Formula; Space group; Functional; Remark; Energy of mixing from PbNb2O6 and PbTa2O6 in the C2/m structure [meV/atom]
NbTaPbO6; Cm; PBE0+SOC; doubtful: it includes the strain energy of another functional's geometry; -1.676